Simulation summary

formula  space group  case  theory  remark  result
Sr1 Te2  I4/mcm  neutral V_Sr center, 48-site supercell, μ_Te at the Te-rich limit  HSE06  doubtful: it includes the strain energy of another functional's geometry  E_form 0.99 eV
Si1 Y3(0 1 0) surface  Pnma  film 9.0 angstroms in thickness  r2SCAN+SOC  doubtful: it includes the strain energy of another functional's geometry  surface energy 1.16 J/m2
VIn3Ga  R-3m  -  r2SCAN  -  E_form -0.03 eV/atom
C11b Ti₂Pd(1 0 1) surface  -  film 5.9 angstroms in thickness  MACE-MPA-0 (machine-learned potential)  -  surface energy 1.95 J/m2